Calculated properties

| formula | symmetry | system | theory | result |
|---|---|---|---|---|
| LiHfF<sub>5</sub> (lithium hafnium fluoride) | I-4 | - | r2SCAN meta-GGA | energy of formation -3.82 eV per atom |
| CaMn2P2 | P-3m1 | - | r²SCAN, averaged at 300 K | mean hole mass 0.49 mₑ |
| Cs<sub>2</sub>LaLuS<sub>4</sub> (cesium lanthanum lutetium sulfide) | P-3m1 | - | r²SCAN+rVV10 | energy of formation -2.13 eV per atom |
| LiMnAs (lithium manganese arsenide) | P4/nmm | - | HSE06 hybrid DFT | calculated least direct gap 1.94 eV |
| ordered Rb<sub>0.25</sub>Li<sub>0.75</sub>F | P-62c | - | r2SCAN meta-GGA | calculated least direct gap 6.73 eV |
| intermetallic KGa<sub>2</sub>Al<sub>2</sub> | I4/mmm | - | r2SCAN meta-GGA | resistivity at 300 K of a square wire 8 nm wide in r2SCAN 26.6 μΩ cm |
| Cd2 O4 S2 | I-42d | - | r2SCAN meta-GGA | energy of formation -1.29 eV per atom |
| C17 Si15 | I-43m | - | r2SCAN meta-GGA | energy of formation -0.18 eV per atom |
| intermetallic PtCdBi | F-43m | - | r2SCAN meta-GGA | calculated band gap 0.00 eV |
| La3AlCl3 | Pm-3m, cubic | - | DFT (PBEsol) | resistivity at 300 K of a square wire 8 nm wide 77.0 μΩ cm |
| Ca<sub>3</sub>InS<sub>4</sub> (calcium indium sulfide) | I4/mmm | - | r²SCAN+rVV10 | least plasma energy over polarisations 0.21 eV; share of sunlight that a flat surface absorbs 69 %; plasmonic quality −ε1/ε2 at 633 nm 0.00; reflectance at 633 nm 12 %; transmittance of daylight through a film 10 nm thick 91 %; contrast of the reflectance between polarisations at 633 nm 12 points |
| LaIr<sub>2</sub>Ge<sub>2</sub> (lanthanum iridium germanide) | P4/nmm | element: Ge | r²SCAN, harmonic | root-mean-square displacement of Ge along one axis at 298 K by r2SCAN 0.075 Å |